Calculated properties

Task: estimate the r2SCAN+DMFT at 600 K result for SnVO2 in R-3m (remark: with mostly assumed scattering, and sensitive to the k-mesh).
Answer: paramagnet's power factor at 600 K by DMFT 0.1 μW/(cm K²)

Task: estimate the r2SCAN+DMFT at 600 K with a fixed double counting result for HfMnCo4Al2 in P4/mmm (double counting: fixed, bands: r2scan, kelvin: 600) (remark: with mostly assumed scattering).
Answer: paramagnet's power factor at 600 K by DMFT 3.0 μW/(cm K²) and paramagnet's electronic thermal conductivity at 600 K by DMFT 8.1 W/(m K)

Q: What does r2SCAN+DMFT at 600 K with a fixed double counting give for HfCr6Ge5As in Pm (double counting: fixed, bands: r2scan, kelvin: 600) (remark: with mostly assumed scattering)?
A: The paramagnet's power factor at 600 K by DMFT is 0.0 μW/(cm K²).

Q: What does PBEsol+DMFT at 600 K with a fixed double counting give for ordered VFe2Ge0.5Si0.5 in R-3m (double counting: fixed, bands: pbesol, kelvin: 600) (remark: with mostly assumed scattering)?
A: The paramagnet's power factor at 600 K by DMFT is 10.1 μW/(cm K²) and the paramagnet's electronic thermal conductivity at 600 K by DMFT is 9.8 W/(m K).